At the the RPA on the rivals' mixture (on r2SCAN's orbitals) level, osmium platinum phosphide (OsPtP4) (space group P21) shows a ΔE_RPA relative to the competing phase mixture of 78 meV per atom.